Simulation summary

At the transition-state theory on rev-vdW-DF2//r²SCAN+rVV10 (no better than guessing on published processes) level, the initial uptake of MoF6 with no inhibitor on bare Pt(111) versus amorphous Si<sub>3</sub>N<sub>4</sub> with 4.3 NH<sub>2</sub> and 4.3 NH per nm² (p<sub>precursor</sub> = 10 Pa) (remark: this method missed its lab check on sticking probabilities; first steps on ideal surfaces, not a film's selectivity; one patch of a glass that a learned potential made; the limits are for a further step that takes 1 s or no time; the slab has a lower form; this approach missed its lab check on selectivity; uptake on Pt(111) may be too high) shows a lower limit of log10 r<sub>uptake</sub>(Pt(111)) − log10 r<sub>uptake</sub>(Si<sub>3</sub>N<sub>4</sub>) at 250 °C of -18.2, a lower limit of log10 r<sub>uptake</sub>(Pt(111)) − log10 r<sub>uptake</sub>(Si<sub>3</sub>N<sub>4</sub>) at 400 °C of -16.2, a lower limit of log10 r<sub>uptake</sub>(Pt(111)) − log10 r<sub>uptake</sub>(Si<sub>3</sub>N<sub>4</sub>) at 550 °C of -14.9, an upper limit of log10(R_Pt(111)/R_Si<sub>3</sub>N<sub>4</sub>) for uptake at 250 °C of -7.4, an upper limit of log10(R_Pt(111)/R_Si<sub>3</sub>N<sub>4</sub>) for uptake at 400 °C of -5.0 and an upper limit of log10(R_Pt(111)/R_Si<sub>3</sub>N<sub>4</sub>) for uptake at 550 °C of -3.5.